Computed values

We ran PBE on GdCs5TeSe3 (space group Pmn21, No. 31) and found that its mass density is 3.66 g/cm^3, its energy relative to competing phases is 56 meV atom⁻¹ and its cohesion energy is 3.03 eV atom⁻¹.